At the transition-state theory on optB88-vdW//r2SCAN+rVV10 (no better than guessing on published processes) level, the initial uptake of HfCl4 after the inhibitor trimethoxy(phenyl)silane (100 Pa; a full layer wherever it stays) on pristine Cu(111) compared to a-HfO₂ with a surface OH density of 6.7 per nm² (precursor at 10 Pa) (remark: r2SCAN+rVV10 missed its lab check on sticking probabilities; first steps on ideal surfaces, not a film's selectivity; one patch of a glass that a learned potential made; the limits are for a further step that takes 1 s or no time; this approach missed its lab check on selectivity; uptake on HfO2 is rough) shows a lower limit of log10 of the uptake rate on Cu(111) over that on HfO2 (150 °C) of 2.2, a lower limit of log10 of the uptake rate on Cu(111) over that on HfO2 (250 °C) of -0.2, a lower limit of log10 of the uptake rate on Cu(111) over that on HfO2 (350 °C) of -1.9, a upper limit of log10 of the uptake rate on Cu(111) over that on HfO2 (150 °C) of 10.2, a upper limit of log10 of the uptake rate on Cu(111) over that on HfO2 (250 °C) of 9.4 and a upper limit of log10 of the uptake rate on Cu(111) over that on HfO2 (350 °C) of 8.7.
According to rev-vdW-DF2, the reaction Ir(MeCp)(cod)(g) + 4/11 (CH3)3CNH2(g) → Ir(s) + 1.886 cod(g) + 4/11 HCN(g) (cod: 1,5-cyclooctadiene) (remark: this method missed its lab check, putting depositions too far uphill) has an electronic reaction energy of 0.87 eV, a reaction free energy with each gas at 1 bar (200 °C) of 0.11 eV, a reaction free energy with each gas at 1 bar (300 °C) of -0.04 eV and a reaction free energy with each gas at 1 bar (400 °C) of -0.20 eV.
According to r2SCAN, an O atom (bonded to 4 In; 2.94 Å from the defect) at interstitial H (charge +1; as a hydroxyl; nearest metals In at 2.6 Å, Ga at 2.6 Å, In at 2.7 Å, Ga at 2.7 Å and Ga at 3.0 Å) in non-crystalline In–Ga–Zn oxide with [In]:[Ga]:[Zn] = 2:2:1 (remark: not checked against measurements; a learned potential made the glass; without the cell's charged background, about 0.2 eV higher per unit of positive charge; with the core hole its sign may differ) has an initial-state O 1s binding-energy shift (relative to its element's mean in the defect-free film) of 0.11 eV and an initial-state O 1s binding-energy shift (relative to the same atom without the defect) of 0.17 eV.
At the rev-vdW-DF2 level, Al(N(CH₃)₂)3* + RhCl(PF₃)₂* → Al(N(CH₃)₂)3Cl* + Rh(PF₃)₂* on the Al/Rh-terminated RhAl(110) surface (remark: this method puts whole depositions too far uphill) shows a reaction energy (each species adsorbed separately) of -0.65 eV.
At the r2SCAN+rVV10//rev-vdW-DF2 level, the reaction Mo(acac)3* + O* → Mo(acac)2* + CH3C(O)2CHC(CH3)O* on Mo(110) (acac: acetylacetonate) (remark: this method puts whole depositions too far uphill) shows a reaction energy (each species adsorbed separately) of 0.26 eV.
At the r2SCAN on r2SCAN+rVV10 geometries level, a surface N atom (bonded to H and Si, and to Si of the adsorbate; accepting an H bond from N, donating an H bond to N; 0.1 Å above the adsorbate-free surface's top heavy atom) beside the adsorbed product of the step N-H* + SiMe3(NMe2) → N-SiMe3* + HNMe2 on β-Si₃N₄(10-10) (4.5 NH₂/nm², 4.5 NH/nm²) (coverage 0.76 per nm²) (remark: the product may have lower forms) shows a Bader charge of N (ground state) of -2.01 e and a Bader charge of N (with the core hole, counting its charge) of -1.61 e.
According to rev-vdW-DF2//PBE0-D3(BJ), the gas-phase reaction CH3CH(CH3)NCCHNC(CH3)CH3 → CH3C(CH3)NCH + CH3CH(CH3)NC (remark: not checked against measurements) has a reaction enthalpy at 298 K of 187.1 kJ/mol.
According to r2SCAN+rVV10, the band of the bend of SiH bonded to C and two Si (the lower in wavenumber of 2 such; one mode per cell) at the reacting site after the step SiH4(g) → SiH3* + H* (at the two atoms of one dimer (bare Si and bare C)) on adsorbate-free Si(001)-(2x1) (2.4 nm² cell) (remark: the structure has an imaginary mode, so may not be a minimum; the product may have lower forms) has a harmonic wavenumber of 607 cm-1 and a harmonic wavenumber with D in place of H of 465 cm-1.
At the PBE0-D3(BJ)//ωB97X-D3(BJ) level, the GeI₂ + O⁻ channel of DEA to gaseous GeOI₂ (remark: not checked against measurements) shows a thermochemical threshold energy at 0 K of 2.04 eV.
According to LAK, interstitial F in a heterostructure of monoclinic HfO₂(001) between Ti₃AlC(001) electrodes (2.0 Å from the electrode's outer plane at interface 1, 7.5×10¹³ per cm²) (remark: one site in one model; not checked against measurements) has a formation energy at the electrode's Fermi level (against F2 molecules) of -5.18 eV.
At the HSE06 (partly with r2SCAN force constants) + T-matrix and Boltzmann transport level, the Si_Al defect in cubic AlP (charge +1, no free-carrier scattering, 1e20 defects/cm³) (remark: the same calculation in r2SCAN missed its lab check on dopants that give free carriers) shows a mean phonon-defect scattering rate from the mass change alone (1 THz) of 5.7e-05 ns⁻¹, a mean phonon-defect scattering rate from the mass change alone (1.5 THz) of 0.00032 ns⁻¹, a mean phonon-defect scattering rate from the mass change alone (2 THz) of 0.0012 ns⁻¹, a mean phonon-defect scattering rate from the mass change alone (3 THz) of 0.011 ns⁻¹, a mean phonon-defect scattering rate from the mass change alone (4 THz) of 0.065 ns⁻¹ and a mean phonon-defect scattering rate from the mass change alone (6 THz) of 0.11 ns⁻¹.
At the scalar-relativistic PBE0 level, the isolated neutral Mn–Nb diatomic system (lowest electronic state found, head-on collision, by centre-of-mass energy) (remark: not checked against measurements) shows a distance of closest approach (at 1 eV) of 1.602 Å, a distance of closest approach (at 3 eV) of 1.509 Å, a distance of closest approach (at 10 eV) of 1.364 Å, a distance of closest approach (at 30 eV) of 1.199 Å, a distance of closest approach (at 100 eV) of 0.988 Å and a distance of closest approach (at 300 eV) of 0.793 Å.
According to rev-vdW-DF2, bond cleavage in adsorbed MoI₃ yielding MoI₂* + I* on the Mo/Si termination of tetragonal MoSi₂(110) (remark: this method missed its lab check; the saddle has no imaginary mode on a rigid slab) has an activation barrier from the adsorbed reactant of 0.56 eV.
According to ωB97M-V//ωB97X-D3(BJ), the gas-phase dissociative ionization e⁻ + SiF2ClBr → SiF2Br + Cl⁺ + 2 e⁻ (remark: not checked against measurements) has a thermochemical threshold energy at 0 K of 17.91 eV.
According to DLPNO-CCSD(T)/CBS//B3LYP-D4 plus ωB97M-V/SMD solvation, the aqueous cleavage of the Si-Si bond of Si(OH)3-SiH3 (a cluster model of silicon) by F⁻ with NH4⁺ (3 further explicit waters, etchant at 1 mol/L, its parts already together, an alternative to the lowest path found, associative path) (remark: this method missed its lab check) has a Gibbs energy barrier at 25 °C (largest rise from the reactants or any minimum reached first) of 64.5 kJ/mol.
According to PBEsol, P42/nmc Hf₀.₅Zr₀.₅O₂ containing 6.25 cation% Sc, compensating O vacancies on 1.56% and further uncompensated O vacancies on 3.12% of the O sites (stress-free, one quasi-random Hf15Zr15Sc2O61 cell) (remark: the same calculation in r2SCAN+rVV10 missed its lab check) has an energy relative to the polar Pca21 phase of 20.2 meV per formula unit.
According to PBE0-D3(BJ)//ωB97X-D3(BJ), gaseous MoI2 (name: molybdenum diiodide) (remark: not checked against measurements; probably a little low, as the bonds to iodine come out too short) has a vertical electron affinity of 2.17 eV and an anion vertical detachment energy of 2.88 eV.
At the ωB97X-D3(BJ) level, the gas-phase reaction HfCpCl3 + cyclo[OSiH2OSiH2] → Hf(OSiH2OSiH2Cl)CpCl2 (second reactant: a molecular model of a siloxane ring of two Si; surface modeled: silica) shows a Hf-Cl distance (reacting bond in the first reactant) of 2.35 Å, a Hf-Cl Mayer bond order (reacting bond in the first reactant) of 1.10, a Hirshfeld charge on the Hf in the first reactant of 0.56 e, a Si-O distance (reacting bond in the second reactant) of 1.68 Å, a Si-O Mayer bond order (reacting bond in the second reactant) of 1.06 and a Hirshfeld charge on the Si at the reaction site in the second reactant of 0.5 e.
According to rev-vdW-DF2//r2SCAN+rVV10, the reaction Hf(NMe2)4 → C8H23HfN4* + H* (by C-H scission; Hf(NMe2)4 = tetrakis(dimethylamido)hafnium) at a full inhibitor layer of pivalic acid (bound by tBuCOOH → C5H9O2* + ½ H2; 3.4 per nm²), less one molecule per cell, on bare Cu(111) (1.48 nm² cell) (remark: not checked against measurements; no path to this product was searched; the inhibitors move aside, over an unknown barrier) has a reaction energy (from the separated reactants to the adsorbed products) of -0.52 eV.
At the ωB97M-V//ωB97X-D3(BJ) level, gaseous MoCpH(CO)2 (name: dicarbonyl(cyclopentadienyl)hydridomolybdenum) (remark: not checked against measurements) shows an anion vertical detachment energy of 2.23 eV.
At the r2SCAN level, an adatom of scandium on the C15 Al₂Sc(111) surface that ends in a plane of aluminum (ideal cut, lowest-energy termination) (remark: not checked against measurements; uses lower magnetic states in which it wasn't relaxed) shows an effective formation energy (against the bulk, stoichiometric crystal at 300 °C) of 0.41 eV.
According to B3LYP-D4/C-PCM, the first transition state for Ga–P bond cleavage in GaCl₂(H₂O)-PH₂ (GaP cluster model) by HBr in water (3 further explicit waters, etchant at 1 mol/L, its parts already together, a path on which the metal first binds the new group; at this point: H transfer) has a Ga-P distance (bond to the leaving group) of 2.348 Å and a magnitude of the imaginary frequency of 1092 cm-1.
At the r2SCAN ΔSCF on r2SCAN+rVV10 geometries level, a surface N atom (bonded to 3 Al, and to Si of the adsorbate; 0.1 Å above the adsorbate-free surface's top heavy atom) beside reacted SiH2Cl2 (split into ClH2Si (on Al and N) and Cl (on Al)) on clean AlN(10-10) (coverage 1.08 per nm²) (remark: its lab check passed, but had no case like this; other products may be lower) shows a core-level N 1s binding energy (from the vacuum level of the adsorbate-free surface, calibrated to one measured line) of 402.37 eV, a core-level N 1s binding-energy shift (relative to the substrate's own line) of 1.26 eV, an initial-state part of the N 1s shift (relative to the substrate's own line) of 0.99 eV and a final-state (screening) part of the N 1s shift (relative to the substrate's own line) of 0.27 eV.
At the DD-PBE0 on HSE06 geometries level, interstitial W in monoclinic HfO2 (P21/c) (charge +3, spin 1/2, about C1 symmetry, nucleus: O with 1 W at 2.05 Å and 4 Hf at 2.13 to 2.51 Å, 2.05 Å from the atom with the most spin) shows an isotropic ¹⁷O hyperfine coupling a of -5.88 MHz, an axial ¹⁷O hyperfine coupling b (A∥ = a + 2b) of -5.30 MHz, a quadrupole coupling eQVzz/h of ¹⁷O of -3.03 MHz and a net spin on the atom (in its Voronoi cell) of 0.039 electrons.